DFT results

r2SCAN+D3(BJ) predicts that the strontium calcium bismuth oxide SrCaBi₄O₈ in Cm (-1.2% biaxial strain in the (100) plane) has a cell volume per atom of 17.1 Å³ per atom.

SG4 gives Mg₅PdSn intermetallic in P4/mmm a C33 of 82.00 GPa, a C44 of 38.45 GPa, a Poisson's ratio from the Hill-averaged bulk and shear moduli of 0.250, a polycrystalline P-wave velocity of 5.010 km/s, an isotropic aggregate VS of 2.893 km/s and a ΘD (elastic) of 346.9 K.

r2SCAN-L predicts that AgGeBi in P3m1 (remark: doubtful: the cell's symmetry or starting geometry may have kept it from a lower structure) has a DOS within ~0.2 eV of EF of 0.453 states/eV per atom and an average vF of 7.873 10⁵ m/s.

DFT (PBEsol) gives Sb₂SO₆ in C2/c (remark: doubtful: two programs disagree under PBEsol) a cell volume per atom of 13.4 Å³ per atom.

HSEsol predicts that Tl3TeBr in C2/m (+3% biaxial strain in the (100) plane) has a theoretical bandgap energy of 0.82 eV.

DFT (r2SCAN) gives Al7As5Sb2 in R3m (at 1.5 GPa) a lowest optical-branch frequency at the BZ center (negative for an imaginary mode) of 37.02 cm⁻¹.

PET-MAD-S 1.6 (machine-learned potential) gives Cu₂HgSnS₂Te₂ in Fmm2 a Voigt–Reuss–Hill shear modulus of 12.30 GPa, a Hill-averaged Young's modulus of 34.37 GPa, a Poisson's ratio from the Hill-averaged bulk and shear moduli of 0.397, a polycrystalline P-wave velocity of 3.409 km/s, an isotropic aggregate VS of 1.408 km/s and a ΘD (elastic) of 160.9 K.

DFT (r2SCAN) gives Sc3Pd2Ni in P4/mmm (-1% uniaxial strain along [110]) a DOS within ~0.2 eV of EF of 0.579 states/eV per atom, an energy difference ΔE with respect to the unstrained lattice of 0.472 meV atom⁻¹ and an axial stress under uniaxial loading (tensile positive) of -1.148 GPa.

DFT (PBEsol) predicts that Y₂Ni₂Ga intermetallic in Immm (-1.5% biaxial strain in the (001) plane) (remark: without LO-TO splitting) has a maximum zone-center phonon frequency (no LO-TO splitting) of 238 cm⁻¹.

SevenNet-0 (machine-learned potential) gives the lead chromium fluoride PbCrF₆ in R3̄ (remark: doubtful: it relaxed to a cell whose proportions differ from the given one's by over 8%) a cell volume per atom of 18.0 Å³ per atom.

BEEF-vdW gives MoNi₂Al intermetallic in P4/mmm (remark: doubtful) an average vF of 3.346 10⁵ m/s.

DFT (r2SCAN) gives Ti2TaWN2 in P4mm a ρλ figure of merit for c-axis transport of 44.50 10⁻¹⁶ Ω m².